Calculated properties

Crystal & Symmetry & System & Functional & Remark & Result \\
\hline
3C-GaP & - & substitutional vanadium on the gallium site, optimal growth conditions for doping, V at -1.63 eV and Ga at -0.9 eV on a chemical-potential scale where the pure elements are 0 & r²SCAN with HSE06 band edges & not checked against measurements & formation energy (charge +2, Fermi level at VBM) 1.77 eV; formation energy (charge 0, Fermi level at VBM) 1.35 eV; formation energy (charge -1, Fermi level at VBM) 3.06 eV; formation energy (charge -2, Fermi level at VBM) 5.66 eV; defect formation enthalpy with the Fermi energy at midgap 1.35 eV \\
cuprite (Cu2O) & - & substitutional hafnium on the copper site (HfCu), optimal growth conditions for doping, Hf at -8.27 eV and Cu at 0 eV on a chemical-potential scale where the pure elements are 0 & r²SCAN with HSE06 band edges & an unsure finite-size correction; not checked against measurements & formation energy (charge +3, Fermi level at VBM) 3.99 eV \\
β-N4Si3 & - & substitutional zinc on the silicon site (ZnSi), optimal growth conditions for doping, Zn at -0.19 eV and Si at -1.6 eV on a chemical-potential scale where the pure elements are 0 & r²SCAN with HSE06 band edges & an unsure finite-size correction; not checked against measurements & formation energy (charge -4, Fermi level at VBM) 19.87 eV \\
α-MoTe2 & - & substitutional niobium on the molybdenum site (NbMo), optimal growth conditions for doping, Nb at -0.93 eV and Mo at -0.2 eV on a chemical-potential scale where the pure elements are 0 & r²SCAN+rVV10 with HSE06 band edges + a hydrogenic model with r²SCAN's band mass & not checked against measurements & formation energy (charge 0, Fermi level at VBM) 0.38 eV \\
rhombohedral GeTe & - & substitutional sulfur on the tellurium site (STe), optimal growth conditions for doping, S at -0.6 eV and Te at -0.08 eV on a chemical-potential scale where the pure elements are 0 & r²SCAN+rVV10 with HSE06 band edges & the defect may not keep this charge in a larger cell; not checked against measurements & formation energy (charge -1, Fermi level at VBM) 1.48 eV \\
monoclinic O2Zr & - & substitutional nickel on the zirconium site (NiZr), optimal growth conditions for doping, Ni at -1.31 eV and Zr at -9.04 eV on a chemical-potential scale where the pure elements are 0 & r²SCAN with HSE06 band edges & not checked against measurements & formation energy (charge +2, Fermi level at VBM) 1.06 eV; formation energy (charge +1, Fermi level at VBM) 2.31 eV; formation energy (charge 0, Fermi level at VBM) 2.85 eV; formation energy (charge -1, Fermi level at VBM) 4.38 eV; formation energy (charge -2, Fermi level at VBM) 6.26 eV; formation energy (charge -3, Fermi level at VBM) 11.14 eV \\
zinc-blende CdS & F-43m, no. 216 & substitutional tantalum on the cadmium site (TaCd), optimal growth conditions for doping, Ta at -0.63 eV and Cd at 0 eV on a chemical-potential scale where the pure elements are 0 & r²SCAN with HSE06 band edges & not checked against measurements & formation energy (charge +2, Fermi level at VBM) -1.14 eV; formation energy (charge +1, Fermi level at VBM) 0.36 eV \\
rhombohedral Bi2Te3 & R-3m & Cl on Te's site, on the 3a site with 6 Bi neighbours at a mean 3.27 Å, in the growth that favours it most, with chemical potentials relative to the elements of -1.7 eV for Cl and -0.45 eV for Te & r²SCAN+rVV10 with HSE06 band edges & not checked against measurements & formation energy (charge +1, Fermi level at VBM) -0.33 eV; formation energy (charge -1, Fermi level at VBM) 1.67 eV; defect formation enthalpy with the Fermi energy at midgap 0.09 eV \\
ordered Hf0.5Zr0.5O2 & Cmmm, no. 65 & interstitial boron atom (B_{i}), best-case growth conditions for incorporation, μ_B = -0.18 eV with the elemental standard state as zero & r²SCAN with HSE06 band edges & a lower state may be missing; an unsure finite-size correction; the host itself is unstable; the chemical potentials are unsure; not checked against measurements & formation energy (charge -5, Fermi level at VBM) 27.27 eV \\
4H-CSi & P6_3mc, no. 186 & substitutional palladium on the silicon site (PdSi), Wyckoff 2b site with 4 C neighbours, mean distance 1.89 Å, under the most favourable growth conditions, Δμ_Pd = -0.73 eV and Δμ_Si = -0.59 eV relative to the elemental phases & r²SCAN with HSE06 band edges & not checked against measurements & formation energy (charge +2, Fermi level at VBM) 3.92 eV; formation energy (charge +1, Fermi level at VBM) 4.55 eV; formation energy (charge 0, Fermi level at VBM) 5.72 eV; formation energy (charge -1, Fermi level at VBM) 7.42 eV; formation energy (charge -2, Fermi level at VBM) 10.17 eV; defect formation enthalpy with the Fermi energy at midgap 5.72 eV \\
C & Fd-3m, no. 227 & calcium substitutional (CaC), chemical potentials referenced to the elemental phases & HSE & not converged with the cell's size; not checked against measurements & formation energy (charge -2, Fermi level at VBM) 22.94 eV \\
zinc-blende Ge0.5Si0.5 & - & interstitial sodium atom (Na_{i}), best-case growth conditions for incorporation, μ_Na = -0.42 eV with the elemental standard state as zero & r²SCAN with HSE06 band edges + a hydrogenic model with r²SCAN's band mass & a lower state may be missing; not checked against measurements & formation energy (charge 0, Fermi level at VBM) 2.34 eV \\
rock-salt MgO & - & interstitial cobalt atom (Co_{i}), best-case growth conditions for incorporation, μ_Co = 0 eV with the elemental standard state as zero & r²SCAN with HSE06 band edges & a lower state may be missing; an unsure finite-size correction; not checked against measurements & formation energy (charge +3, Fermi level at VBM) 1.06 eV \\
bixbyite O3Y2 & - & substitutional lithium on the yttrium site (LiY), at the 8a Wyckoff position, CN = 6 (O), d_avg = 2.28 Å, growth conditions most favourable for incorporation, Δμ(Li) = -2.47 eV, Δμ(Y) = -8.04 eV, zero = pure element & r²SCAN with HSE06 band edges & not checked against measurements & formation energy (charge +2, Fermi level at VBM) 2.08 eV; formation energy (charge +1, Fermi level at VBM) 3.00 eV; formation energy (charge -2, Fermi level at VBM) 6.60 eV; defect formation enthalpy with the Fermi energy at midgap 0.95 eV \\
tetragonal BaTiO3 & P4mm & Nb on Ti's site, in the growth that favours it most, with chemical potentials relative to the elements of 0 eV for Nb and -1.22 eV for Ti & r²SCAN with HSE06 band edges + a hydrogenic model with r²SCAN's band mass & the perfect host is probably unstable at 0 K; not checked against measurements & formation energy (charge 0, Fermi level at VBM) 0.25 eV \\
α-NbO2 & I41/a & H on O's site, on the 16f site with 3 Nb neighbours at a mean 2.04 Å, with the pure elements as reservoirs & HSE & not checked against measurements & formation energy (charge 0, Fermi level at VBM) 4.77 eV \\
zinc-blende InSb & F-43m, no. 216 & substitutional cobalt on the indium site (CoIn), optimal growth conditions for doping, Co at 0 eV and In at -0.2 eV on a chemical-potential scale where the pure elements are 0 & r²SCAN+rVV10 with HSE06 band edges & an unsure finite-size correction; not checked against measurements & formation energy (charge -1, Fermi level at VBM) 1.68 eV; formation energy (charge -2, Fermi level at VBM) 2.54 eV; defect formation enthalpy with the Fermi energy at midgap 1.50 eV \\
zeta-Nb2O5 & - & substitutional fluorine on the oxygen site (FO), 2-coordinate 8f site with Nb neighbors at d_mean = 1.94 Å, in the growth limit that most favors the defect, μ_F = -3.88 eV and μ_O = -3.19 eV taking the pure elements as zero & r²SCAN with HSE06 band edges + a polaron self-interaction correction & not checked against measurements & formation energy (charge 0, Fermi level at VBM) 0.33 eV \\
anatase O2Ti & - & substitutional fluorine on the oxygen site (FO), optimal growth conditions for doping, F at -4.34 eV and O at -3.99 eV on a chemical-potential scale where the pure elements are 0 & r²SCAN with HSE06 band edges & not checked against measurements & formation energy (charge +1, Fermi level at VBM) -3.54 eV; defect formation enthalpy with the Fermi energy at midgap -1.72 eV \\
cubic Sc2O3 & Ia-3 & interstitial Cl, in the growth that favours it most, with chemical potentials relative to the elements of -1.2 eV for Cl & r²SCAN with HSE06 band edges & a lower state may be missing; an unsure finite-size correction; not checked against measurements & formation energy (charge +3, Fermi level at VBM) 1.89 eV \\
2H-S2W & - & substitutional magnesium on the tungsten site (MgW), optimal growth conditions for doping, Mg at -3.38 eV and W at -2.71 eV on a chemical-potential scale where the pure elements are 0 & r²SCAN+rVV10 with HSE06 band edges & not checked against measurements & formation energy (charge 0, Fermi level at VBM) 3.78 eV; formation energy (charge -1, Fermi level at VBM) 4.14 eV; formation energy (charge -2, Fermi level at VBM) 5.09 eV; defect formation enthalpy with the Fermi energy at midgap 3.35 eV \\
Si2CN4 & Aea2 & Ga on Si's site, with chemical potentials relative to the elements of -1.3 eV for Ga and -2.98 eV for Si & r²SCAN with HSE06 band edges + a polaron self-interaction correction & the host itself is unstable; the chemical potentials are unsure; not checked against measurements & formation energy (charge 0, Fermi level at VBM) 1.81 eV \\
anosovite-type N5Ta3 & - & substitutional silicon on the nitrogen site (SiN), 8f Wyckoff site, 4 Ta neighbours at a mean 2.12 Å, Δμ_Si = -1.62 eV, Δμ_N = -1.02 eV & r²SCAN with HSE06 band edges & a lower state may be missing; an unsure finite-size correction; not checked against measurements & formation energy (charge +7, Fermi level at VBM) -7.75 eV; defect formation enthalpy with the Fermi energy at midgap 0.20 eV \\
N2OSi2 & Cmc2_1, no. 36 & substitutional copper on the silicon site (CuSi), chemical potentials referenced to the elemental phases & HSE & not checked against measurements & formation energy (charge -3, Fermi level at VBM) 18.76 eV \\